DFT results

| crystal | system | method | remark | quadrupole coupling C_Q of ¹¹⁵In [MHz] |
|---|---|---|---|---|
| amorphous InGaZnO$_4$ quenched at 270 K/ps | In atom (bonded to 5 O; 3.97 Å from the defect) at an O vacancy holding two H (charge 0; as two H on metals; the missing O was bonded to 2 In and 2 Zn; nearest metals Zn at 1.8 Å, Zn at 2.0 Å, In at 2.2 Å, Ga at 3.4 Å and Ga at 3.5 Å) | HSE06 on r2SCAN geometries | such values missed their lab check, which had only other elements; a learned potential made the glass; includes a lasting rearrangement of the glass | 294 |